Calculated properties

At the LAK ΔSCF on r2SCAN geometries level, a Zn atom (neighbours O at 1.92, 1.96 and 2.31 Å; H at 1.62 Å; nearest metal Zn at 2.92 Å; 1.62 Å from the defect) at an O vacancy holding one H (charge -1; as H on metal; the missing O was bonded to 4 Zn; nearest metals Zn at 1.8 Å, Zn at 1.8 Å, Zn at 2.0 Å, Zn at 2.2 Å and Ga at 3.1 Å) in a-GaZnO (Ga:Zn = 1:2) (remark: not checked against measurements; a learned potential made the glass; it may ionize in a larger cell; metals trap two of the electrons, and in HSE06 such forms are almost never as stable as charge +1; without the cell's charged background, about 0.2 eV higher per unit of positive charge) shows a core-level Zn 2p binding-energy shift (relative to its element's mean in the defect-free film) of 0.17 eV. According to r2SCAN ΔSCF, a Zn atom (with a share of the trapped electrons; neighbours O at 1.94, 2.01 and 2.20 Å; nearest metal In at 2.65 Å; 1.89 Å from the defect) at an O vacancy holding one H (charge -1; as H on metal; the missing O was bonded to 2 In, 1 Ga and 1 Zn; nearest metals In at 1.8 Å, Zn at 1.9 Å, Ga at 2.3 Å, In at 2.6 Å and Zn at 3.0 Å) in non-crystalline InGaZnO4 (remark: not checked against measurements; a learned potential made the glass; it may ionize in a larger cell; metals trap two of the electrons, and in HSE06 such forms are almost never as stable as charge +1; without the cell's charged background, about 0.2 eV higher per unit of positive charge) has a core-level Zn 2p binding-energy shift (relative to its element's mean in the defect-free film) of -0.27 eV. According to LAK ΔSCF on r2SCAN geometries, a Zn atom (neighbours O at 1.92, 1.92 and 2.07 Å; H at 1.68 Å; nearest metal Zn at 2.67 Å; 1.68 Å from the defect) at interstitial H (charge -1; as H on metal; nearest metals Zn at 1.7 Å, Zn at 1.7 Å, Zn at 3.1 Å, Zn at 3.1 Å and Zn at 3.3 Å) in amorphous phase of In-Ga-Zn-O with 1:3:6 cation stoichiometry (remark: not checked against measurements; a learned potential made the glass; usually not the lowest form at this charge; without the cell's charged background, about 0.2 eV higher per unit of positive charge) has a core-level Zn 2p binding-energy shift (relative to its element's mean in the defect-free film) of -0.15 eV.